Calculated properties

We ran rev-vdW-DF2 on the reaction Ru(Me-amd)2(CO)2* → Ru(CH3NC(CH3)NCH2)(Me-amd)(CO)2* + H* on Ru(0001) precovered with 23.9 B per nm² (1.59 nm² cell, Me-amd: N,N'-dimethylacetamidinate) (remark: this method missed its lab check on clean surfaces' barriers; the saddle has no imaginary mode on a rigid slab; the surface itself rearranges; the search may have missed a lower arrangement of the layer) and found that its saddle-point energy with respect to the gaseous reactant is -2.11 eV.